r2SCAN+rVV10 predicts that FeTb₇I₁₂ (No. 148) (remark: 4f moments left out; the magnetic order is undecided) has a largest atomic moment of 0.64 μB, a magnetisation of 0.02 T and a lead of parallel spins over the best other order of 0.0 meV per magnetic atom. r2SCAN, for its lowest face predicts that BaSc31S32 (P4/mmm) has a surface energy of 0.35 J/m². r²SCAN gives Mo₂Sc₃Si₃ (No. 193) a magnetic moment of 0.00 μB per atom. r²SCAN gives YOF (No. 62) a shear modulus of 48 GPa and a Young's modulus of 130 GPa.